Simulation summary

Formula  Symmetry  Case  Method  D(E) averaged from about 0.2 eV below to about 0.2 eV above E$_F$ [states/eV per atom]
Ca$_2$YZn$_3$(1 1 0) surface  P4/mmm, no. 123  5.0 Å thick film  DFT (r2SCAN)  0.697